First-principles data

Crystal	Theory	Base-10 logarithm of the forward reaction rate constant in s⁻¹ at 200 °C	Base-10 logarithm of the forward reaction rate constant in s⁻¹ at 300 °C	Base-10 logarithm of the forward reaction rate constant in s⁻¹ at 400 °C	log10 k_b (s⁻¹ per site, unit coverages) at 300 °C
CCHCHCCCH2CH2CO(a) → CCH2CH2CO(a) + CCHCHC(a) on the ruthenium (0001) surface	harmonic transition-state theory on RPBE//rev-vdW-DF2	7.1	8.1	8.8	1.3